DFT results

When hexagonal Pd2Ge (P-62m) (+1.8% shear strain between [0001] and [11-20]) is calculated with DFT (PBEsol), the electronic DOS in a window of about ±0.2 eV centered on the Fermi energy is 0.242 states/eV per atom, the energy relative to the unstrained structure is 1.331 meV/atom and the τ_shear is 1.601 GPa.
We ran WC on hexagonal YCo3B2 (P6/mmm) (at 10 GPa) and found that its electronic DOS in a window of about ±0.2 eV centered on the Fermi energy is 0.507 states/eV per atom.